First-principles data

Ru1 Si1 Ti1 (space group Pnma) was studied in DFT (r2SCAN), where its ε2 at 0.5 eV excluding the intraband (Drude) term equals 36, its ε2 at 0.75 eV excluding the intraband (Drude) term equals 35, its ε2 at 1 eV excluding the intraband (Drude) term equals 35, its ε2 at 1.25 eV excluding the intraband (Drude) term equals 30, its ε2 at 1.5 eV excluding the intraband (Drude) term equals 30 and its ε2 at 2 eV excluding the intraband (Drude) term equals 27. Ba2 Pd1 Sn3 (space group Fmmm) was studied in DFT (r2SCAN), where its ε2 at 0.5 eV excluding the intraband (Drude) term equals 30, its ε2 at 0.75 eV excluding the intraband (Drude) term equals 23, its ε2 at 1 eV excluding the intraband (Drude) term equals 18, its ε2 at 1.25 eV excluding the intraband (Drude) term equals 14, its ε2 at 1.5 eV excluding the intraband (Drude) term equals 13 and its ε2 at 2 eV excluding the intraband (Drude) term equals 11. Ca1 Ir1 Sb1 (space group Pnma) was studied in DFT (r2SCAN), where its ε2 at 3 eV excluding the intraband (Drude) term equals 9.1 and its ε2 at 5 eV excluding the intraband (Drude) term equals 7.0. C2 N1 O3 Ti6 (space group C2/m) was studied in DFT (r2SCAN), where its ε2 at 0.5 eV excluding the intraband (Drude) term equals 28, its ε2 at 0.75 eV excluding the intraband (Drude) term equals 9.7, its ε2 at 1 eV excluding the intraband (Drude) term equals 5.5, its ε2 at 1.25 eV excluding the intraband (Drude) term equals 11, its ε2 at 1.5 eV excluding the intraband (Drude) term equals 13 and its ε2 at 2 eV excluding the intraband (Drude) term equals 14. Within DFT (r2SCAN), TaVGe4 (space group C2/m) is found to have an ε2 at 3 eV excluding the intraband (Drude) term of 23 and an ε2 at 5 eV excluding the intraband (Drude) term of 18. Within DFT (r2SCAN), In1 Pd1 Sc2 (space group P4/mmm) is found to have an ε2 at 3 eV excluding the intraband (Drude) term of 9.3 and an ε2 at 5 eV excluding the intraband (Drude) term of 13. Al1 Pd2 Ta1 (space group P4/mmm) was studied in DFT (r2SCAN), where its ε2 at 3 eV excluding the intraband (Drude) term equals 8.5 and its ε2 at 5 eV excluding the intraband (Drude) term equals 11. Within DFT (r2SCAN), Cr2B3 (space group Cmcm) is found to have an ε2 at 0.5 eV excluding the intraband (Drude) term of 90, an ε2 at 0.75 eV excluding the intraband (Drude) term of 63, an ε2 at 1 eV excluding the intraband (Drude) term of 46, an ε2 at 1.25 eV excluding the intraband (Drude) term of 35, an ε2 at 1.5 eV excluding the intraband (Drude) term of 26 and an ε2 at 2 eV excluding the intraband (Drude) term of 22. Within DFT (r2SCAN), Cu5 Ga2 Ni1 (space group Pbam) is found to have an ε2 at 3 eV excluding the intraband (Drude) term of 8.1 and an ε2 at 5 eV excluding the intraband (Drude) term of 7.7. Within DFT (r2SCAN), Cu1 La2 Pt4 Sn3 (space group P-4m2) is found to have an ε2 at 0.5 eV excluding the intraband (Drude) term of 60, an ε2 at 0.75 eV excluding the intraband (Drude) term of 46, an ε2 at 1 eV excluding the intraband (Drude) term of 25, an ε2 at 1.25 eV excluding the intraband (Drude) term of 21, an ε2 at 1.5 eV excluding the intraband (Drude) term of 18 and an ε2 at 2 eV excluding the intraband (Drude) term of 15. Within DFT (r2SCAN), Cu2Au3Zn (space group Cmmm) is found to have an ε2 at 3 eV excluding the intraband (Drude) term of 7.1 and an ε2 at 5 eV excluding the intraband (Drude) term of 4.6. Within DFT (r2SCAN), Ag1 S4 Sb1 Sc1 (space group Imma) is found to have an ε2 at 3 eV excluding the intraband (Drude) term of 4.8 and an ε2 at 5 eV excluding the intraband (Drude) term of 11.